Computed values

In3Ga3Al2N8 (Pm), neutral N vacancy (site 8 of 8), 32-atom cell, from the pure elements by GGA-PBEsol => formation energy 2.91 eV
tetragonal La1 N1 Rh1 Si1 (#129), neutral La monovacancy, relative to the pure elements, supercell of 32 atoms by GGA-PBEsol => formation energy 4.69 eV